Computed values

Task: estimate the DFT-PBEsol result for moganite (SiO2).
Answer: formation energy from the elements -2.88 eV per atom
In experiments on SiO2 (α-tridymite), the formation enthalpy is -909.06 kJ/mol (298 K).

Task: estimate the DFT-PBE result for HfTiN in Pmn21, orthorhombic (remark: doubtful: it includes the strain energy of another functional's geometry).
Answer: formation energy from the elements -1.24 eV per atom

Q: What does DFT-PBEsol give for PtCoSi in Pm?
A: The formation energy from the elements is -0.53 eV per atom.

Task: estimate the DFT (LDA) result for MnFePtNi in Pmmm, orthorhombic.
Answer: formation energy from the elements -0.09 eV per atom

Q: What does MACE-MPA-0 (machine-learned potential) give for Ga4P in P-43m (remark: doubtful: it includes the strain energy of another functional's geometry)?
A: The formation energy from the elements is 0.15 eV per atom.

Q: What does PET-OMat-S (machine-learned potential) give for ordered Sc0.5In0.5N in P-6m2, hexagonal?
A: The formation energy from the elements is -0.81 eV per atom.

Task: estimate the r2SCAN+D3(BJ) result for NbSSe in R3m, rhombohedral.
Answer: formation energy from the elements -1.13 eV per atom

Task: estimate the DFT-PBE result for Sn3Si2GeS12 in P1, triclinic.
Answer: formation energy from the elements -0.34 eV per atom

Q: What does DFT (LDA) give for Ti3Mn3InAs in Amm2, orthorhombic (remark: doubtful: it includes the strain energy of another functional's geometry)?
A: The formation energy from the elements is -0.11 eV per atom.

Q: What does PET-OMat-S (machine-learned potential) give for Nb3CP2 in R32, rhombohedral?
A: The formation energy from the elements is -0.55 eV per atom.

Q: What does DFT-PBE give for LiLuO2 in I41/amd?
A: The formation energy from the elements is -2.90 eV per atom.

Q: What does DFT-PBEsol give for YPd4B in P6/mmm, hexagonal?
A: The formation energy from the elements is -0.64 eV per atom.